PdPt9In2 (P4/mmm, #123) was studied in r²SCAN, where its size of the In NMR quadrupolar coupling C_Q equals 14.6 MHz and its highest pure quadrupole resonance frequency of indium equals 2.44 MHz.
Y2MnIr4Ga3 (P-4m2) was studied in r²SCAN, where its net magnetization equals 0.00 μB/atom.
V2Se3S (Pm) was studied in r2SCAN+rVV10, where its Drude plasma frequency equals 1.90 eV, its rms electron group velocity at E_F equals 2.69 ×10⁵ m/s, its ρ_0λ product equals 44.1 ×10⁻¹⁶ Ω m², its lowest plasma frequency ω_p equals 1.24 eV, its largest principal value of ω_p equals 2.33 eV and its resistivity–mean free path product along the best axis equals 32.1 ×10⁻¹⁶ Ω m².
Within r²SCAN, LaNi3CuZn (P2/m, #10) is found to have a hyperbolic bandwidth of 0.00 eV and a mean ε2 over 800–2500 nm (interband only, no Drude term) of 57.
VIr3Al2 (P4/mmm, #123) was studied in r²SCAN, where its vanadium electric field gradient (V_zz) equals 0.76 ×10²¹ V/m², its η of the EFG at V equals 0.30, its size of the V NMR quadrupolar coupling C_Q equals 0.960 MHz, its highest pure quadrupole resonance frequency of vanadium equals 0.204 MHz, its aluminum electric field gradient (V_zz) equals -0.26 ×10²¹ V/m² and its η of the EFG at Al equals 0.02.
Within r2SCAN+rVV10, CmTlPo2 (R-3m, #166) is found to have a Cm–Po nearest-neighbor distance of 3.22 angstrom and a closest Tl–Po contact distance of 3.48 angstrom.
Within r²SCAN, BaLa2F8 (P4/mmm) is found to have a barium electric field gradient (V_zz) of -13.9 ×10²¹ V/m², a η of the EFG at Ba of 0.00, a size of the Ba NMR quadrupolar coupling C_Q of 79.2 MHz, a highest pure quadrupole resonance frequency of barium of 39.6 MHz, a lanthanum electric field gradient (V_zz) of -6.52 ×10²¹ V/m² and a η of the EFG at La of 0.78.
Within r²SCAN, Ni8Pt2Cu (C2/m) is found to have an atomic volume of 11.6 Å³/atom.